1. fluorite-type SrCl2 [Fm-3m], (110) surface, 22.0 Å film: SCAN electron affinity (EA) 1.1 eV
2. chalcopyrite GaCuSe$_2$, (110) face, 5.9 Å film: HSE06 hybrid DFT electron affinity (EA) 4.6 eV [experimental value: GaCuSe2 (I-42d): electron affinity 4 eV]